Simulation summary

Calculations on NbNi2Al5 (I4/mmm) with r2SCAN yield a B0 of 149 GPa.
With r2SCAN, we obtain for orthorhombic V11Ge8 (Pnma) a B0 of 129 GPa.
Calculations on MgHf2N (Cmcm) with r2SCAN yield a B0 of 117 GPa.
Calculations on tetragonal Cs2ZnF4 (I4/mmm) with r2SCAN+rVV10 yield a B0 of 43 GPa.
Calculations on orthorhombic K5ScO4 (Pmmn) with r2SCAN+rVV10 yield a B0 of 41 GPa.
With r2SCAN, we obtain for hexagonal Ti2CuN (P63/mmc) a B0 of 168 GPa.
Calculations on tetragonal Fe11Ir5 (P4/mmm) with r2SCAN yield a B0 of 226 GPa.
Calculations on Cu16In7RhO32 (C2) with r2SCAN+U yield a B0 of 171 GPa.
With r2SCAN+rVV10, we obtain for rhombohedral CuBi3 (R-3m) a B0 of 64 GPa.
Calculations on tetragonal NbZn2Ga (P4/mmm) with r2SCAN+rVV10 yield a B0 of 145 GPa.
With r2SCAN+U, we obtain for triclinic Sr15Ni16TaO48 (P1) a B0 of 85 GPa.
With r2SCAN, we obtain for Ti2Cu3 (P4/nmm) a B0 of 150 GPa.
With r2SCAN, we obtain for Li3SrP2 (C2/m) a B0 of 44 GPa.
Calculations on orthorhombic Hf2Co2Zn (Immm) with r2SCAN yield a B0 of 155 GPa.
With r2SCAN+rVV10, we obtain for tetragonal La4InTe3 (I4/mmm) a B0 of 55 GPa.
Calculations on Sc2Ni2In (P4/mbm) with r2SCAN yield a B0 of 107 GPa.